With ωB97M-V//ωB97X-D3(BJ), we obtain for gas-phase electron-impact dissociative ionization of MoCl5·py to neutral MoCl4·py + Cl⁺, with 2 electrons outgoing (py: pyridine) (remark: not checked against measurements) a thermochemical threshold at 0 K of 14.63 eV.

With ωB97M-V//ωB97X-D3(BJ), we obtain for the gas-phase dissociative electron attachment e⁻ + Y(NHMe)3 → Y(NHMe)2 + NHMe⁻ (remark: not checked against measurements) a thermochemical threshold at 0 K of 3.45 eV.

Calculations on the gas-phase dissociative ionization e⁻ + YPhCl2 → YPhCl⁺ + Cl + 2 e⁻ with ωB97M-V//ωB97X-D3(BJ) (remark: not checked against measurements) yield a thermochemical threshold at 0 K of 11.18 eV.

Calculations on the gas-phase dissociative ionization e⁻ + W(CO)5(PMe3) → W(CO)4(PMe3) + CO⁺ + 2 e⁻ with ωB97M-V//ωB97X-D3(BJ) (remark: not checked against measurements) yield a thermochemical threshold at 0 K of 16.15 eV.

Calculations on the gas-phase ion-pair formation e⁻ + Fe(cod) → Fe⁻ + cod⁺ + e⁻ (cod: 1,5-cyclooctadiene) with r²SCAN-D4//ωB97X-D3(BJ) (remark: not checked against measurements) yield a thermochemical threshold at 0 K of 9.68 eV.

With B2GP-PLYP-D3(BJ)//ωB97X-D3(BJ), we obtain for the gas-phase dissociative ionization e⁻ + SeCl(NEt2) → Se(NEt2) + Cl⁺ + 2 e⁻ (remark: not checked against measurements) a thermochemical threshold at 0 K of 15.35 eV.

Calculations on the gas-phase ion-pair formation e⁻ + YCl2(NMe2) → YCl2⁻ + NMe2⁺ (rearranged) + e⁻ with CCSD(T)//ωB97X-D3(BJ) (remark: not checked against measurements) yield a thermochemical threshold at 0 K of 7.97 eV.

Calculations on the dissociative attachment process e + PtCl2(CO)2 → Cl⁻ + PtCl(CO)2 in the gas phase with CCSD(T)//ωB97X-D3(BJ) (remark: not checked against measurements) yield a thermochemical threshold at 0 K of -0.17 eV.

Calculations on the gas-phase ion-pair formation e⁻ + Mo(C2Me2)(CO)5 → Mo(C2Me2)(CO)4⁻ + CO⁺ + e⁻ (C2Me2: 2-butyne) with r²SCAN-D4//ωB97X-D3(BJ) (remark: not checked against measurements) yield a thermochemical threshold at 0 K of 13.90 eV.

Calculations on the gas-phase dissociative ionization e⁻ + Ru(CO)(tBu-dad) → Ru(tBu-dad) + CO⁺ + 2 e⁻ (tBu-dad: 1,4-di-tert-butyl-1,4-diazabutadiene) with B2GP-PLYP-D3(BJ)//ωB97X-D3(BJ) (remark: not checked against measurements; a ground state's spin is unsure) yield a thermochemical threshold at 0 K of 16.88 eV.

Calculations on the gas-phase dissociative electron attachment e⁻ + S(OtBu)2 → S(OtBu)⁻ + OtBu with PBE0-D3(BJ)//ωB97X-D3(BJ) (remark: not checked against measurements) yield a thermochemical threshold at 0 K of 1.14 eV.

Calculations on the gas-phase dissociative electron attachment e⁻ + SiH(NMe2)3 → SiH(NMe2)2⁻ + NMe2 with CCSD(T)//ωB97X-D3(BJ) (remark: not checked against measurements) yield a thermochemical threshold at 0 K of 3.13 eV.

Calculations on the gas-phase dissociative electron attachment e⁻ + NiCl2(tmeda) → NiCl(tmeda) + Cl⁻ (tmeda: tetramethylethylenediamine) with r²SCAN-D4//ωB97X-D3(BJ) (remark: not checked against measurements) yield a thermochemical threshold at 0 K of 0.24 eV.

With ωB97M-V//ωB97X-D3(BJ), we obtain for the gas-phase dissociative electron attachment e⁻ + TiEt4 → TiEt3⁻ (rearranged) + C2H5 (remark: not checked against measurements; a ground state's spin is unsure) a thermochemical threshold at 0 K of 2.03 eV.

With ωB97M-V//ωB97X-D3(BJ), we obtain for the gas-phase dissociative electron attachment e⁻ + Mo(PMe3)2 → Mo(PMe3)⁻ (as loosely held pieces) + PMe3 (remark: not checked against measurements) a thermochemical threshold at 0 K of 0.65 eV.

Calculations on the ion-pair process e⁻ + FeBr(CO)3 → [FeBr(CO)2]⁻ + [CO]⁺ + e⁻ (gas phase) with CCSD(T)//ωB97X-D3(BJ) (remark: not checked against measurements; some of this molecule's thresholds have a large triples correction; a ground state's spin is unsure) yield a thermochemical threshold at 0 K of 12.76 eV.